gaseous IrCl⁺, quartet, cation of: iridium monochloride by ωB97M-V//ωB97X-D3(BJ) (remark: the doublet is spin-contaminated, so the true gap may differ much) => electronic spin-state splitting E_doublet − E_quartet 0.47 eV
gaseous RuCl(CO), name: carbonylchlororuthenium by r2SCAN-D4//ωB97X-D3(BJ) (remark: a ground state's spin is unsure) => electronic spin-state splitting E_doublet − E_quartet 0.16 eV
gaseous TaClBr, name: bromochlorotantalum by PBE0-D3(BJ)//ωB97X-D3(BJ) (remark: the doublet is spin-contaminated, so the true gap may differ much; a ground state's spin is unsure) => electronic spin-state splitting E_doublet − E_quartet 0.25 eV
gaseous CoI⁺, quartet, cation of: cobalt monoiodide by B2GP-PLYP-D3(BJ)//ωB97X-D3(BJ) (remark: the doublet is spin-contaminated, so the true gap may differ much) => electronic spin-state splitting E_doublet − E_quartet 0.29 eV
gaseous PdOF, name: fluorooxopalladium by r2SCAN-D4//ωB97X-D3(BJ) (remark: the doublet is spin-contaminated, so the true gap may differ much) => electronic spin-state splitting E_doublet − E_quartet 0.21 eV
gaseous NiCl2(NMe3)⁺, quartet, in loosely held pieces, cation of: dichloro(trimethylamine)nickel by ωB97M-V//ωB97X-D3(BJ) (remark: the doublet is spin-contaminated, so the true gap may differ much) => electronic spin-state splitting E_doublet − E_quartet 0.64 eV
gaseous Ru(C6H6)⁻, quartet, anion of: (benzene)ruthenium by r2SCAN-D4//ωB97X-D3(BJ) (remark: the doublet is spin-contaminated, so the true gap may differ much) => electronic spin-state splitting E_doublet − E_quartet 0.46 eV
gaseous TiEt, name: ethyltitanium by B2GP-PLYP-D3(BJ)//ωB97X-D3(BJ) (remark: the doublet is spin-contaminated, so the true gap may differ much) => electronic spin-state splitting E_doublet − E_quartet 0.34 eV
gaseous MoHF3⁻, quartet, anion of: trifluorohydridomolybdenum by B2GP-PLYP-D3(BJ)//ωB97X-D3(BJ) => electronic spin-state splitting E_doublet − E_quartet 0.40 eV
gaseous WF(OH)⁻, quartet, anion of: fluoro(hydroxo)tungsten by ωB97M-V//ωB97X-D3(BJ) (remark: the doublet is spin-contaminated, so the true gap may differ much) => electronic spin-state splitting E_doublet − E_quartet 0.38 eV
gaseous Nb(O)H⁻, quartet, anion of: hydridooxoniobium by r2SCAN-D4//ωB97X-D3(BJ) (remark: the doublet is spin-contaminated, so the true gap may differ much; a ground state's spin is unsure) => electronic spin-state splitting E_doublet − E_quartet 0.14 eV
gaseous RuF6⁺, quartet, cation of: ruthenium hexafluoride by ωB97M-V//ωB97X-D3(BJ) (remark: the doublet is spin-contaminated, so the true gap may differ much; a ground state's spin is unsure; the ion may have a lower form) => electronic spin-state splitting E_doublet − E_quartet 0.00 eV